Simulation summary

- stannite Cu2CdSiTe4 (I-42m): r2SCAN's bands fitted to HSE06's (with spin-orbit coupling) HSE06 band gap of the underlying bands, including spin–orbit coupling 1.09 eV
- wurtz-kesterite Ag2ZnSiS4, gap: HSE06: MPB, on r2SCAN with the gap of HSE06 shortest wavelength with anomalous dispersion in a waveguide 685 nm
- CdInSbTe (#160): r2SCAN κL along the highest-κ direction at room temperature (r2SCAN, BTE) 6.08 W/m-K, increase in κL from natural abundance to isotopically pure at room temperature in r2SCAN 1.09 %
- Sr4Al6WO16 (strontium aluminum tungsten oxide) (#217): DD-RSH-CAM with spin-orbit coupling calculated band gap Eg 7.73 eV
- CsErO2 (cesium erbium oxide) (#194): r2SCAN volume 18.0 A^3/atom
- intermetallic Sc5Ru (#65): r2SCAN highest magnetic moment on any atom 0.19 Bohr magnetons, magnetization 0.00 T, modulus of the electron spin polarization P(EF) 0.00 %, energy change from FM to the most stable non-FM ordering -5 meV per magnetic atom
- C2F4 (#14): rev-vdW-DF2 magnetization M 0.00 μ_B/atom
- MgZn2S3 (magnesium zinc sulfide) (#36): r2SCAN (remark: without LO-TO splitting) highest phonon wavenumber at q = 0 (without LO–TO splitting) 355 1/cm
- CaHf4Se8 (calcium hafnium selenide) (#166): G₀W₀@r2SCAN G0W0 band narrowing at the Fermi level (r2SCAN starting point) 0.00 %, G0W0 occupied bandwidth (r2SCAN starting point) 0.69 eV, G_0W_0(r²SCAN) QP spectral weight Z at the Fermi energy 0.652
- K2MgTe2 (Ibam), (100) surface: r2SCAN+rVV10 surface formation energy 0.34 J m⁻²
- Cu2Al6O5(BO3)4 (Cm): r2SCAN+U volume 10.9 A^3/atom
- intermetallic MnCo2Ni8 (#12): r2SCAN+DMFT at 600 K with a fixed double counting, paramagnetic, with an assumed rate for phonons DMFT resistivity at 600 K 49 μΩ cm, DMFT thermopower in the paramagnetic state at 600 K 2 uV/K
- ordered Mg0.6Hg0.4Se (#44), (152) surface: r2SCAN surface formation energy 0.39 J m⁻²
- ordered Mg0.25Cd0.25Zn0.5S (#82), (102) surface: r2SCAN surface formation energy 0.55 J m⁻²
- Hf2ZnC (hafnium zinc carbide) (#194), (10-10) surface: r2SCAN WF 3.46 eV
- Y4C7 (P21/c): HSE06 magnetization M 0.00 μ_B/atom